With PET-OMAD-S (machine-learned potential), we obtain for Zr5Tl (space group Cmmm, No. 65) ((010)-plane biaxial strain: +1.6%) an average volume per atom of 22 Å³/atom.